Calculated properties

GGA-PBE gives MgCu3S4 (P4mm, tetragonal) (under an applied pressure of 8 GPa) a relative volume change of -15.36 %.
GGA-PBE predicts that CsGaRe2O6 (P4/mmm) (+3.38% shear strain between [100] and [001]) has a total magnetic moment per atom of 0.03 μB per atom.
r2SCAN meta-GGA gives a sheet of ScInNb2S4Se4 (remark: doubtful: so small a gap may close between the k-points) a calculated E_g of 0.03 eV.
SevenNet-0 (machine-learned potential) gives Au3CdNiSe4 (P-43m, cubic) (remark: without LO-TO splitting) a top zone-centre optical mode of 134 cm⁻¹.
GGA-PBEsol predicts that In2GaAlO6 (R3, rhombohedral) (under an applied pressure of 4 GPa) has an average volume per atom of 10.7 Å³/atom.
GGA-PBE predicts that Co4HfZrSi4 (Cmmm, orthorhombic) (uniaxial strain ∥ [010]: +3%) has a mean density of states in a window of roughly ±0.2 eV centred on E_F of 0.506 states/eV per atom, a strain-induced change in total energy of 9.295 meV/atom and an axial stress under uniaxial loading (tensile positive) of 7.544 GPa.
PET-OMat-S (machine-learned potential) gives PtIn2 (Fm-3m, cubic) (+2% (001) biaxial strain) (remark: without LO-TO splitting) a top zone-centre optical mode of 134 cm⁻¹.
GGA-PBE predicts that Cd6ZnS7 (I-4m2, tetragonal) (-1% (110) biaxial strain) has a harmonic average of the effective mass of holes over crystal directions of 0.334 m_e.